DFT results

Compound	Symmetry	System	Theory	Remark	Result
theta-aluminum(III) oxide	-	N replacing O, O site surrounded by 3 Al atoms averaging 1.79 Å away, m_tot(q = 0) = 1 μB, m_tot(q = -1) = 0 μB, q = -1 not in its ground-state configuration	hybrid DFT (HSE06)	such energies were too low in their lab check	vertical photoluminescence energy for electron capture at charge 0 1.97 eV; vertical absorption energy for exciting an electron from the defect at charge -1 to the conduction band 4.60 eV; vertical emission energy for radiative capture of a hole by the defect in charge state -1 1.98 eV; Franck-Condon photoionization energy for hole release from charge 0 4.60 eV
monoclinic HfO2	P21/c	C on O's site next to a vacancy of O, on the O site with 4 Hf neighbours at a mean 2.20 Å and the O site with 4 Hf neighbours at a mean 2.20 Å, net spin 1 μB at charge -1 and 0 μB at charge -2, in a metastable form at charge -1	DD-r2SCAN	such values missed their lab check	vertical photoluminescence energy for electron capture at charge -1 0.78 eV; vertical absorption energy for exciting an electron from the defect at charge -2 to the conduction band 2.60 eV
indium monophosphide	-	Os replacing In, total magnetization (μB): 0 for q = +1, 1 for q = 0	DD-r2SCAN	such values missed their lab check	vertical photoluminescence energy for electron capture at charge +1 0.28 eV; vertical absorption energy for exciting an electron from the defect at charge 0 to the conduction band 0.62 eV; vertical emission energy for radiative capture of a hole by the defect in charge state 0 0.86 eV; Franck-Condon photoionization energy for hole release from charge +1 1.20 eV
4H-SiC	P63mc	Mg on Si's site next to Si on C's site, on the quasi-cubic site of C and the quasi-cubic site of Si, net spin 1 μB at charge -1 and 0 μB at charge -2	hybrid DFT (HSE06)	the pair isn't bound at some charges; such energies were too low in their lab check	vertical photoluminescence energy for electron capture at charge -1 0.44 eV; vertical absorption energy for exciting an electron from the defect at charge -2 to the conduction band 1.09 eV; vertical emission energy for radiative capture of a hole by the defect in charge state -2 2.05 eV; Franck-Condon photoionization energy for hole release from charge -1 2.70 eV
aluminium nitride	-	Au replacing Al, total magnetization (μB): 2 for q = +2, 3 for q = +1	hybrid DFT (HSE06)	such energies were too low in their lab check	vertical photoluminescence energy for electron capture at charge +2 4.69 eV; Franck-Condon photoionization energy for hole release from charge +2 0.91 eV
gallium monoarsenide	-	C at an interstitial site, net magnetization 1 μB (q = +1), 2 μB (q = 0), metastable geometry for q = +1	DD-r2SCAN	the spin is unsure; such values missed their lab check	vertical photoluminescence energy for electron capture at charge +1 1.02 eV; vertical absorption energy for exciting an electron from the defect at charge 0 to the conduction band 1.29 eV; vertical emission energy for radiative capture of a hole by the defect in charge state 0 0.06 eV; Franck-Condon photoionization energy for hole release from charge +1 0.33 eV
indium gallium zinc oxide	P2/m, #10	Al replacing Ga neighboring a Zn monovacancy, ordered cations, spin moment of 1 μB in the -1 charge state and 0 μB in the -2 charge state	DFT (r2SCAN)	one charge is never the lowest (negative U); such energies were too low in their lab check	vertical photoluminescence energy for electron capture at charge -1 0.87 eV; Franck-Condon photoionization energy for hole release from charge -1 0.92 eV
baddeleyite (zirconium(IV) oxide)	-	Ba replacing Zr, total magnetization (μB): 2 for q = +2, 1 for q = +1	HISS	the same atoms are lower as another defect; such values missed their lab check	vertical photoluminescence energy for electron capture at charge +2 3.52 eV